baddeleyite-type hafnium oxide, Ir_Hf, net spin 1 μB at charge 0 and 0 μB at charge -1 by DD-r2SCAN (remark: such barriers missed their lab check, and real ones can be far lower) -> classical thermal barrier for electron capture from the 1D configuration-coordinate model, starting charge state 0 1.93 eV, Marcus-theory energy barrier to electron capture, initial charge 0 2.00 eV